Simulation summary

Formula; Space group; Case; Functional; Total magnetic moment per cell [Bohr magnetons]; Highest spin magnetic moment among all atomic sites [Bohr magnetons]
Sr2OsO6; P-3; neutral point defect V(O), 27-site supercell; MS2; 2; 0.549